Calculated properties

Calculations on a thin film exposing the (101̄0) face of CaHgSn (thickness of about 8 Å, with substitution of the outermost Hg by Ag) with PBEsol yield a mean NN distance of 2.877 Å, an out-of-plane distance between the outermost atoms of 7.134 Å and a nearest-neighbor distance between a substituted site and the rest of the film of 2.728 Å.
With HISS, we obtain for a (110) slab of Co₃Pt₂Ni₄ (C2/m) (9.7 Å slab) (remark: doubtful: it includes the strain energy of another functional's geometry) a surface energy of 1.58 J/m^2.
With HSE06, we obtain for a (112̄0) slab of YGaGe (P3m1) (6.2 Å slab) (remark: doubtful: the cell's symmetry or starting geometry may have kept it from a lower structure) an average DOS within approximately ±0.2 eV of the Fermi level of 0.478 states/eV per atom.
With PET-OMAD-S (machine-learned potential), we obtain for Cu substituting for Ag in RhAgTe4 (P2/m) (1 in 4) an energy of substitution of -0.10 eV.
Calculations on a thin film exposing the (111) face of SrTl₃ (with a thickness of about 8 Å) with HSE06 yield a vacuum work function of 3.21 eV.
With SevenNet-l3i5 (machine-learned potential), we obtain for RuNi2Cu2Al5 (Amm2) a formation energy of -0.54 eV atom⁻¹.
Calculations on a (100) slab of In₂GaP₂Sb (I4̄m2) (8.4 Å slab) with r2SCAN yield a mean NN distance of 2.502 Å, a film thickness t from the outermost nuclear positions of 7.049 Å and a shortest nearest-neighbor distance of 2.339 Å.
Calculations on a (010) slab of Pt₆Ni₅P (Immm) (10.4 Å slab) with PBEsol yield a vacuum work function of 5.47 eV.
With PBEsol, we obtain for MgZn₃W₄N₈ (C2/m) (remark: doubtful) an electron effective mass of 0.50 mₑ.
With PBEsol, we obtain for Ru substituting for Nb (next to 2 Au and 12 Nb) in Nb3Au2 (I4/mmm) (1 in 15) an energy of substitution of 0.23 eV.
Calculations on In4Ga4SiP5Sb2 (P3m1) (far pair) with PBEsol (remark: doubtful) yield an energy change ΔE on forming the pair from isolated defects of -0.464 eV.
With PBEsol+DMFT, we obtain for TiV₂C₂ (Immm) a maximum PM-phase persistent d-shell moment of 0.126 μ_B, an instantaneous d-shell moment (maximum over sites) of 1.752 μ_B and a QP mass enhancement of 1.181.